GGA-PBEsol gives AsLiMnO (space group Pmma) a density of electronic states g(E) within roughly 0.4 eV on either side of the Fermi level of 0.177 states/eV per atom and a maximum local spin moment of 2.628 μB.
LAK predicts that IO6PtRb (space group P-31m) has a density of electronic states g(E) within roughly 0.4 eV on either side of the Fermi level of 0.431 states/eV per atom.
vdW-DF-C09 gives Sc8AsP3Sb4 (space group I4/mmm) a density of electronic states g(E) within roughly 0.4 eV on either side of the Fermi level of 0.165 states/eV per atom.
PBEsol+SOC predicts that HoPo (space group I4/mmm) has a density of electronic states g(E) within roughly 0.4 eV on either side of the Fermi level of 2.459 states/eV per atom, a maximum local spin moment of 3.196 μB and a max. abs. orbital moment on a single atom of 4.023 μB.
GGA-PBEsol gives CoIrF6 (space group R-3) a density of electronic states g(E) within roughly 0.4 eV on either side of the Fermi level of 0.721 states/eV per atom, a spin polarisation near the Fermi level of -64.92 % and a maximum local spin moment of 2.699 μB.
r²SCAN gives Ga3Al3N5As (space group Pmm2) a density of electronic states g(E) within roughly 0.4 eV on either side of the Fermi level of 0.078 states/eV per atom.
r²SCAN gives CrHf2N4Ti (space group Imma) (Imma-type order, 62% pairs of dissimilar atoms) a density of electronic states g(E) within roughly 0.4 eV on either side of the Fermi level of 0.438 states/eV per atom, a spin polarisation near the Fermi level of 6.05 %, a maximum local spin moment of 2.412 μB and an E − E(Cmmm ordering) of 11.33 meV/atom.
vdW-DF2 gives Mo3TaTe8 (space group Imm2) a density of electronic states g(E) within roughly 0.4 eV on either side of the Fermi level of 0.389 states/eV per atom.
r2SCAN+D3(BJ) gives Hf2NbS10Zr2 (space group P3m1) ((0001) in-plane biaxial strain of -0.5%) a density of electronic states g(E) within roughly 0.4 eV on either side of the Fermi level of 0.190 states/eV per atom, a strain energy Es of 0.695 meV/atom and an average in-plane stress (tensile positive) of -0.910 GPa.
LDA gives B6Co21Mn2 (space group Fm-3m) ((001) in-plane biaxial strain of +1.5%) a density of electronic states g(E) within roughly 0.4 eV on either side of the Fermi level of 1.337 states/eV per atom, a spin polarisation near the Fermi level of -11.29 % and a maximum local spin moment of 2.038 μB.
HSE predicts that GeSiY (space group P6_3/mmc) has a density of electronic states g(E) within roughly 0.4 eV on either side of the Fermi level of 0.463 states/eV per atom.
rev-vdW-DF2 predicts that W3TaSi8 (space group Cmmm) has a density of electronic states g(E) within roughly 0.4 eV on either side of the Fermi level of 0.205 states/eV per atom.